Calculated properties

| compound | case | method | remark | result |
|---|---|---|---|---|
| a bilayer of GaSe-type In2SSe (S-In-In-Se from the bottom) on InSe in AbbA BccB stacking | sites lettered from the bottom, anions in capitals, strained to a common lattice | optB86b-vdW | not checked against measurements | valence band edge Ev relative to the vacuum above the top surface -5.788 eV; CB edge position vs. top vacuum level -4.731 eV |
| bilayer van der Waals heterostructure of PtSe2 on HfS2 with parallel AbC BcA stacking | stacking written from the bottom layer up, anion sites capitalized, lattice mismatch fully accommodated by strain | optB86b-vdW | not checked against measurements | valence band edge Ev relative to the vacuum above the top surface -5.701 eV; CB edge position vs. top vacuum level -5.214 eV |
| few-layer MoS2 (N = 5, stacking order AbA BcB AbA BcB AbA) | site letters run upward through the stack, cations lowercase and anions uppercase | r²SCAN+rVV10 | not checked against measurements | valence band edge Ev at the zone centre relative to the vacuum above the top surface -5.486 eV; share of the VBM partial charge density in layer 1 from the bottom 6 %; share of the VBM partial charge density in layer 2 from the bottom 27 %; share of the VBM partial charge density in layer 3 from the bottom 35 %; share of the VBM partial charge density in layer 4 from the bottom 27 %; share of the VBM partial charge density in layer 5 from the bottom 6 % |
| 5-layer stack of WSe2 in AbA BcB CbC AcA CbC stacking | site letters run upward through the stack, cations lowercase and anions uppercase | DFT-LDA | not checked against measurements | valence band edge Ev relative to the vacuum above the top surface -5.085 eV; CB edge position vs. top vacuum level -4.120 eV |